First-principles data

formula; symmetry; system; method; remark; result
antiferroelectric PbZrO₃; -; Ag(Zr); r²SCAN with HSE06 band edges; "less sure for a partly filled d or f shell; the host's gap is unsure"; "transition level above valence band (0/-1) 0.70 eV; transition level below conduction band (0/-1) 3.16 eV; transition level above valence band (-1/-2) 1.04 eV; transition level below conduction band (-1/-2) 2.82 eV; transition level above valence band (-2/-3) 1.31 eV; transition level below conduction band (-2/-3) 2.54 eV"
substrate-free film of 12 cation planes cut parallel to (110) from a halite-type GaN crystal (Fm-3m); -; bare; r²SCAN on r²SCAN+rVV10 geometries; "not checked against measurements; the film's outer layers changed phase; it may have no barrier to the lower form; only metastable"; excess energy per surface area (mean of both faces, relative to the crystal) 1.466 J/m²
amorphous In-Ga-Zn-O (In:Ga:Zn = 4:1:1); -; O atom (bonded to 3 In and 1 Zn at 2.01 to 2.20 Å), defect-free, quenched sample 5; LAK on r²SCAN geometries; "such values missed their lab check; a learned potential made the glass; the sign means little, as η is near 1"; quadrupole coupling C_Q of ¹⁷O -1.74 MHz
amorphous indium gallium oxide with an atomic In:Ga ratio of 1:5; -; "Ga atom (bonded to 5 O; 2.33 Å from the defect) at interstitial H (charge -1; as a hydroxyl; nearest metals Ga at 2.3 Å, Ga at 2.8 Å, Ga at 2.8 Å, Ga at 2.8 Å and Ga at 3.2 Å)"; HSE06 on r²SCAN geometries; "such values missed their lab check; a learned potential made the glass; the structure isn't a minimum in HSE06; metals trap two of the electrons, and in HSE06 such forms are almost never as stable as charge +1"; quadrupole coupling C_Q of ⁷¹Ga -17.0 MHz
pristine Mo(110); -; "band of the skeletal bend at C bonded to two C, Mo and N (mixed with the skeletal bend at CH bonded to two C and two Mo; the 2nd highest in wavenumber of 3 such; one mode per cell) at the reacting site after the step aniline → NHPh* + H* (aniline dissociates at a bond to H), 1.1 nm² cell"; r²SCAN+rVV10; "not checked against measurements; the product may have lower forms"; infrared intensity (per cell, field normal to the surface) 0.3 km/mol
cubic Sc₂O₃; Ia3̄, No. 206; Al(Sc)-F(O) associate, charge -1, C1 symmetry, atom: the defect's Al, with 5 O and 1 F as neighbours; PBEsol at r²SCAN's lattice; -; single-atom (Einstein) wavenumber (stiffest axis, with all other atoms held, 80-site cell, one k-point) 425 cm-1
a free-standing (100) film of 6 cation layers cut from β (C2/m) Ga2O3; -; indexed on a 12.2 × 3.0 × 5.8 Å cell, 2×1 cell, bare, doped with 1 Mg for Ga and 1 interstitial H per 35 Å² cell, dopants in the outermost cation layer; one-shot HSE06 on r²SCAN+rVV10 orbitals and geometries; not checked against measurements; solution energy (taking up rock-salt MgO and H2O and giving off β-Ga2O3) -0.482 eV per Mg
interstitially incorporated Re in amorphous W₅₀Si₂₀N₃₀; -; relaxed from the largest voids, mean over sites; r2SCAN; a learned potential made the glass; "Bader charge of Re (at the easiest hop's saddle) -0.02 e; Bader volume of Re (at the easiest hop's saddle) 16.7 Å³; magnetic moment of Re (at the easiest hop's saddle) 0 μB; distance from Re to its nearest atom (at the easiest hop's saddle) 2.12 Å"
2H-AlN; -; Hf(Al)-O(N) associate, charge +1, spin 1/2, about C1 symmetry, nucleus: Al with 4 N at 1.88 to 1.90 Å, 5.32 Å from the atom with the most spin; DD-PBE0 on HSE06 geometries; -; "quadrupole coupling eQVzz/h of ²⁷Al 1.75 MHz; net spin on the atom (in its Voronoi cell) 0.010 electrons"
α-Al₂O₃; R3̄c, No. 167; Os(Al), charge +3, spin 1, about C1 symmetry, nucleus: Al with 6 O at 1.78 to 2.17 Å, 2.92 Å from the atom with the most spin; PBEsol on HSE06 geometries; the isotropic part lacks core polarization; "isotropic ²⁷Al hyperfine coupling a 7.83 MHz; axial ²⁷Al hyperfine coupling b (A∥ = a + 2b) 1.14 MHz"
inward H diffusion at Pd(111); -; the most weakly bound atom of an adsorbed layer of 10.1 H atoms/nm² (6 per cell), with the others left on the surface, from its most stable site on the surface to that up to 2.15 Å deep, no tunneling; RPBE + harmonic transition-state theory on rescaled rev-vdW-DF2 geometries and vibrations; not checked against measurements; "log10 of the rate constant in s⁻¹ (200 °C) 9.1; log10 of the rate constant in s⁻¹ (300 °C) 9.8; log10 of the rate constant in s⁻¹ (400 °C) 10.3"
BN; F-43m; B on N's site, charge +3, spin 1/2, about C1 symmetry, nucleus: B with 3 N at 1.52 to 1.57 Å and 1 B at 1.74 Å, 1.74 Å from the atom with the most spin; HSE06; this charge is never the stable one; "quadrupole coupling eQVzz/h of ¹¹B 0.94 MHz; field-gradient asymmetry η 0.34; net spin on the atom (in its Voronoi cell) 0.184 electrons; net s spin on the atom (in its PAW sphere) 0.014 electrons; net p spin on the atom (in its PAW sphere) 0.127 electrons"
α-cristobalite SiO₂(101) with a single-silanol density of 4.9 nm⁻²; -; band of the free O-H stretch of hydrogen-bonded OH2 bonded to La (one mode per cell) at the reacting site after the step La-O-H* + Hf(NMe2)4 → La-O-Hf(NMe2)3* + HNMe2 (earlier: LaCp3 binds at O-H and loses Cp as CpH, then H2O replaces the grafted group's Cp with OH, releasing CpH (twice)), 1.6 nm² cell; rev-vdW-DF2; "such values missed their lab check in r2SCAN+rVV10; other bonds also changed, which the equation doesn't show; the product may have lower forms"; harmonic wavenumber 3712 cm-1
beta-Ga2O3; C2/m; Cl on O's site next to Fe on Ga's site, charge +1, spin 5/2, on the O site with 3 Ga at a mean 1.91 Å and the Ga site with 6 O at a mean 2.00 Å, about C1 symmetry, nucleus: O with 3 Ga at 1.88 to 2.04 Å and 1 Fe at 2.13 Å, 2.13 Å from the atom with the most spin; r²SCAN on HSE06 geometries; -; "quadrupole coupling eQVzz/h of ¹⁷O -2.04 MHz; net spin on the atom (in its Voronoi cell) 0.082 electrons"
TiSi₂O₆ (amorphous); -; reaction Ti-O + NH3 → Ti-NH2 + H-O of one molecule with one Ti-O bond, at one 2.18 Å bond picked for a low product, with the attacked Ti bonded to 6 O, and the leaving O to 3 Ti at angles of 92° and 98° to the bond; rev-vdW-DF2 on r²SCAN+rVV10 geometries; "not checked against measurements; a learned potential made the glass; other bonds change too; the search is unsure in glasses with a metal"; energy of the molecule beside the bond before it reacts (relative to the free gas and the empty glass) -0.77 eV
the aqueous cleavage of the Si-C bond of Si(OH)3-CH2F (a cluster model of a low-k film, as made or after a plasma) by water; -; 3 further explicit waters, in pure water, associative path; DLPNO-CCSD(T)/CBS//B3LYP-D4 plus ωB97M-V/SMD solvation; this method missed its lab check; "Gibbs energy of the reactant complex relative to the separated reactants (25 °C) 12.2 kJ/mol; Gibbs energy of the intermediate relative to the separated reactants (adduct, 25 °C) 92.8 kJ/mol; Gibbs energy of the second transition state relative to the separated reactants (Si-C breaks and 2 H transfers, 25 °C) 189.0 kJ/mol; Gibbs energy of the product complex relative to the separated reactants (25 °C) -98.3 kJ/mol"